Simulation summary

A sheet of Cr2PdTe6 (P-31m) (1 layer) was studied in r²SCAN, where its WF equals 5.26 eV. Within r²SCAN, the (100) surface plane of AlZnCa₆ (I4/mmm, tetragonal) (13.2 Å thick) is found to have a WF of 2.96 eV. The (101) surface plane of ordered Ba₂.₅Ca₀.₅Mg₂ (P4/mmm, tetragonal) (12.7 Å thick) was studied in HSE06, where its WF equals 2.67 eV. The (11-20) surface plane of AuMgBa₂ (R3m, rhombohedral) (4.7 Å thick) was studied in r²SCAN+SOC, where its WF equals 2.50 eV. The (010) surface plane of ordered Zr₀.₄Ti₀.₆N (Immm, orthorhombic) (4.4 Å thick) was studied in PBEsol, where its WF equals 2.71 eV. Within r²SCAN, the (110) surface of Pd2AuZn (Fm-3m) (8.8 Å film) is found to have a WF of 4.97 eV. The (001) surface plane of ε-InAu₃ (5.1 Å thick) was studied in optB88-vdW, where its WF equals 5.04 eV. Within r²SCAN, the (110) surface plane of CuMoTi₂ (P4/mmm, tetragonal) (8.9 Å thick) is found to have a WF of 4.46 eV. The (010) surface of Sc6IrCo5 (Cmmm) (19.7 Å film) was studied in HSE06, where its WF equals 3.89 eV. Within r²SCAN, the (110) surface of Zr2NbPd (P4/mmm) (9.5 Å film) is found to have a WF of 3.99 eV. Within LDA, the (10-10) surface plane of Al₃Au₂IrHf₃ (P-62m, hexagonal) (5.8 Å thick) is found to have a WF of 3.50 eV. The (110) surface plane of TaRb₂F₂Br₄ (C2/m, monoclinic) (5.9 Å thick) was studied in vdW-DF2, where its WF equals 3.63 eV. Within HSE06, the (100) surface plane of MoV₆ (C2/m, monoclinic) (13.3 Å thick) is found to have a WF of 4.04 eV. Within PBEsol, the (010) surface of TiTa2Mo (Immm) (6.9 Å film) is found to have a WF of 4.76 eV. The (110) surface plane of AlCo₂Si (P4/mmm, tetragonal) (3.8 Å thick) was studied in r²SCAN+SOC (remark: doubtful), where its WF equals 4.83 eV. Within r²SCAN, the (11-20) surface plane of CuSr₂Si (R3m, rhombohedral) (6.2 Å thick) is found to have a WF of 2.81 eV.